r²SCAN predicts that SnPtS4 (Imma) has a m$_e$* of 0.45 m_e. r²SCAN predicts that SrNa$_6$F$_8$ (#148) has a m$_e$* of 0.57 m_e.